* rhombohedral CoNiSi4 in R-3m, No. 166, under uniaxial strain of +0.5% in the [1-100] direction: optB88-vdW computed bandgap energy 0.00 eV
* ZrTiS4 in P-4m2: PBE computed bandgap energy 0.24 eV
* alpha-cesium tin iodide: B3LYP computed bandgap energy 1.51 eV
* monoclinic Sb4GaVS10 in Cm, No. 8: PBE computed bandgap energy 0.44 eV
* trigonal SnPb2SeTe2 in P-3m1, No. 164, [11-20] axis strained by +2.4%, remaining dimensions unchanged: PBE0 computed bandgap energy 1.05 eV
* monoclinic CuGaSiO4 in Cc, No. 9, +1% (001) biaxial strain: HSE06 computed bandgap energy 1.86 eV
* trigonal InScO3 in P3m1, No. 156: PBE computed bandgap energy 1.19 eV
* AlSbO3 in Pm-3m: HSE06 computed bandgap energy 1.96 eV
* CaPbPt3O8 in R3m: HSE06@PBE computed bandgap energy 1.72 eV
* tetragonal PTO in P4mm, No. 99, [110] axis strained by +1.6%, remaining dimensions unchanged: GW (G0W0 from LDA) computed bandgap energy 3.20 eV
* monoclinic ZrGeSi2O8 in C2, No. 5: revPBE computed bandgap energy 4.28 eV
* monoclinic AuGaSSe in Cm, No. 8, -0.5% (001) biaxial strain: PBE+D4 computed bandgap energy 0.00 eV